In4GaAlAs6 (#156) was studied in HSE06, where its calculated lowest direct bandgap equals 0.763 eV.

Mg2CdZnO4 (#6) (+2% biaxial strain in (001), no Poisson relaxation) was studied in PBEsol, where its calculated lowest direct bandgap equals 1.113 eV.

Within GW (G0W0@PBE), zinc-blende aluminum monophosphide (biaxially strained by +2% in the (111) plane) is found to have a calculated lowest direct bandgap of 3.643 eV. Experimentally, unstrained AlP (F-43m) has a smallest direct gap of 3.6 eV (298 K).

Within PBE+D3(BJ), K2SrH2Br2 (#123) is found to have a calculated lowest direct bandgap of 2.973 eV.